Calculated properties

Crystal & Symmetry & System & Theory & Remark & Result \\
\hline
A-La$_2$O$_3$ & - & Zr-on-La substitution, charge -1, atom: Zr with 5 O at 2.07 to 2.24 Å, part of the defect & r2SCAN ΔSCF & such values missed their lab check, which had only other elements & core-level Zr 3d binding-energy shift (relative to Zr on La's site at charge +1) -1.85 eV; initial-state part of the Zr 3d shift (relative to Zr on La's site at charge +1) -1.01 eV; final-state (screening) part of the Zr 3d shift (relative to Zr on La's site at charge +1) -0.84 eV \\
the reaction HCOOH* → HCOO* + H* on Ru(0001) precovered with 1.9 (Cp) per nm² & - & 1.59 nm² cell & harmonic transition-state theory on optB88-vdW//rev-vdW-DF2 & the same calculation in rev-vdW-DF2 missed its lab check on clean surfaces' barriers; any barrier to entering the layer is left out & log10 of the reaction probability per collision from the gas (300 °C, if the layer doesn't block it) 0.0 \\
zincblende ZnSe & F$\bar{4}$3m & As-on-Se substitution, global-minimum configuration found for each charge state & HSE06 & not checked against measurements & change in formation energy at a hydrostatic volume change of -1.5% (charge 0) 12 meV; change in formation energy at a hydrostatic volume change of +1.5% (charge 0) -14 meV; change in formation energy at -2% biaxial strain in the (001) plane in the most favourable orientation (charge 0) -39 meV; change in formation energy at +2% biaxial strain in the (001) plane in the most favourable orientation (charge 0) -58 meV; change in formation energy at -1% strain under uniaxial stress along [110] in the most favourable orientation (charge 0) -22 meV; change in formation energy at +1% strain under uniaxial stress along [110] in the most favourable orientation (charge 0) -16 meV \\
α-quartz GeO2 & P3121 & S on O's site, net spin 1 μB at charge +1 and 0 μB at charge 0 & r2SCAN & the same atoms are lower as another defect; this method missed its lab check & transition level above valence band (+1/0) 0.80 eV; transition level below conduction band (+1/0) 3.41 eV \\
(101) surface of α-cristobalite SiO$_2$ with 4.9 Q³ silanols/nm² & - & band of the rock of CH3 bonded to Si (the 3rd highest in wavenumber of 3 such; one mode per cell) at the reacting site before the step O-SiMe3* + [AlMe2(OiPr)]2 → O-Al2Me3(OiPr)2* + SiMe4 (earlier: SiMe3(NMe2) binds at O-H and loses NMe2 as HNMe2), 1.6 nm² supercell & rev-vdW-DF2 & not checked against measurements; less sure, as it couples to atoms that were held & infrared intensity (per cell, field normal to the surface) 0.2 km/mol \\
OH⁻ attack on a Sn(OH)$_2$F-OSn(OH)$_3$ cluster representing SnO$_2$ with Sn–O bond rupture in aqueous medium & - & 3 additional explicit water molecules, 1 M etchant, hydrolysis & ωB97M-V/SMD//B3LYP-D4 & this method missed its lab check; the metal has fewer neighbors than in many solids, so may react far more easily than its film; the metal may hold too few waters; ωB97M-V's barriers on metals are below measured ones; forms with a further bridge, which can be much lower, were left out & continuum solvation part of the Gibbs energy barrier at 25 °C 8.4 kJ/mol; zero-point part of the Gibbs energy barrier at 25 °C -0.1 kJ/mol; thermal enthalpy part of the Gibbs energy barrier at 25 °C -2.1 kJ/mol; entropic (-TΔS) part of the Gibbs energy barrier at 25 °C 3.8 kJ/mol \\
m-HfO$_2$ & - & Lu–Cu complex ($\mathrm{Lu_{Hf}}$–$\mathrm{Cu_{i}}$), charge -1, spin 1/2, about C1 symmetry, nucleus: Lu with 7 O at 2.20 to 2.31 Å and 1 Cu at 2.64 Å, part of the defect, 2.64 Å from the atom with the most spin & PBEsol on HSE06 geometries & this charge is never the stable one & net spin on the atom (in its Voronoi cell) 0.002 electrons \\
theta-Al$_2$O$_3$ & - & Si–Si complex ($\mathrm{Si_{Al}}$–$\mathrm{Si_{Al}}$), charge +1, spin 1/2, on the Al site with 4 O at a mean 1.77 Å and the Al site with 4 O at a mean 1.77 Å, about Cs symmetry, nucleus: O with 1 Si at 1.71 Å and 3 Al at 2.00 to 2.06 Å, 1.71 Å from the atom with the most spin, mean of 2 alike & HSE06 & this charge is never the stable one & principal ¹⁷O hyperfine value (smallest in size) -57.3 MHz; principal ¹⁷O hyperfine value (middle in size) -57.6 MHz; principal ¹⁷O hyperfine value (largest in size) -79.3 MHz; core-polarization part of the isotropic ¹⁷O hyperfine coupling 4.62 MHz \\
4H-SiC & - & Ge–vacancy complex ($\mathrm{Ge_{Si}}$–$\mathrm{V_{C}}$), on a hexagonal Si lattice site and a quasi-cubic C lattice site, total spin moment 1 μB in the -1 charge state and 0 μB in the -2 charge state & HISS & such barriers missed their lab check, and real ones can be far lower & classical capture barrier from the configuration-coordinate curves (electron capture at charge -1) 0.02 eV; Marcus capture barrier (electron capture at charge -1) 0.01 eV; Marcus capture barrier (hole capture at charge -2) 1.87 eV \\
H-adatom-decorated Ni_W in isolated 1L 2H-WS$_2$ & - & - & HSE06 & such sites, shapes and spins missed their lab check & distance from the H atom to its nearest neighbour, S (charge -2) 1.35 Å; height of the H atom above the sheet's outer atomic plane (charge -2) 1.08 Å; Bader charge of the H atom (charge -2) -0.03 e \\
anatase (TiO$_2$) & - & Co-on-Ti substitution, net spin moment: 4 μB for charge -1, 3 μB for charge -2 & HSE06 & such barriers missed their lab check, and real ones can be far lower & classical capture barrier from the configuration-coordinate curves (electron capture at charge -1) 0.08 eV; Marcus capture barrier (electron capture at charge -1) 0.07 eV \\
tantalum nitride (TaN) & Fm$\bar{3}$m & freestanding (110) thin film (t = 1.87 nm), number of atomic layers N = 12 & RPBE on rescaled r2SCAN geometries & not checked against measurements & excess energy over the bulk crystal (0 K) 0.089 eV/atom; excess energy per nominal surface area (0 K) 1.23 J/m² \\
RuHCl(CO)$_3$ adsorbed on RuAl(110) exposing both Al and Ru atoms & - & - & optB88-vdW//rev-vdW-DF2 & the same calculation in rev-vdW-DF2 missed its lab check & formation energy (against Ru(s), CH4(g), H2O(g), HCl(g) and H2(g)) 1.63 eV \\
one adsorbed indium atom at a step with a triangular microfacet (B type) on the (0001) surface of hafnium & - & - & r2SCAN+rVV10 & the slab's magnetism may be an artefact & energy at the step's foot relative to the terrace -0.657 eV \\
indium zinc oxide (amorphous, 1 In per 3 Zn) & - & O atom (bonded to 3 In and 1 Zn; 3.50 Å from the defect) at an O vacancy holding one H (charge -1; as H on metal; the missing O was bonded to 3 In and 1 Zn; nearest metals In at 1.6 Å, In at 2.0 Å, Zn at 2.3 Å, In at 2.7 Å and In at 3.6 Å) & r2SCAN & such values missed their lab check; a learned potential made the glass; it may ionize in a larger cell; metals trap two of the electrons, and in HSE06 such forms are almost never as stable as charge +1 & quadrupole coupling C_Q of ¹⁷O -1.89 MHz; field-gradient asymmetry η 0.51 \\
interstitial oxygen near the interface between amorphous HfO$_2$ and the underlying amorphous In$_2$O$_3$ & - & depth 2.9 Å in amorphous In$_2$O$_3$ measured from interface 2, bonds to 1 Hf and 2 In in the +1 charge state and to 4 In in the -2 state & HSE06 & one site in one model; the defect moves or rebonds away from this site; a charge may be bound only by the small cell; its depth differs with its charge; this method missed its lab check & effective correlation energy U (charge 0) 1.68 eV \\